{"compound": "trigonal CdZnS₂", "space_group": "No. 156", "method": "Stillinger-Weber (force field)", "B0 [GPa]": 79}
{"compound": "tetragonal La₂ScAlO₆", "space_group": "No. 123", "method": "MACE-MPA-0 (machine-learned potential)", "B0 [GPa]": 177}
{"compound": "InAl2As3", "space_group": "P3m1", "method": "DFT-PBE", "B0 [GPa]": 61}
{"compound": "cubic K₂PtH₆", "space_group": "No. 225", "method": "MACE-MPA-0 (machine-learned potential)", "B0 [GPa]": 23}